EuCuOTe in P4/nmm | r2SCAN meta-GGA | sizes of spin moments (with spin-orbit coupling, Eu): 6.19 μB
NaSr₂OsO₆ in P1̄, No. 2 | r2SCAN meta-GGA | sizes of spin moments (with spin-orbit coupling, Os): 0.41 μB | net spin moment (with spin-orbit coupling): 0.94 μB per formula unit
CaNiUS3 in Cmcm | r2SCAN meta-GGA | sizes of spin moments (with spin-orbit coupling, Ni): 0.27 μB | sizes of spin moments (with spin-orbit coupling, U): 1.92 μB | net spin moment (with spin-orbit coupling): 1.90 μB per formula unit
Ni₅PdPt₄ in P4/mmm, No. 123 | r2SCAN meta-GGA | sizes of spin moments (with spin-orbit coupling, Ni): 0.93 μB | sizes of spin moments (with spin-orbit coupling, Pd): 0.35 μB | sizes of spin moments (with spin-orbit coupling, Pt): 0.38 μB | net spin moment (with spin-orbit coupling): 6.08 μB per formula unit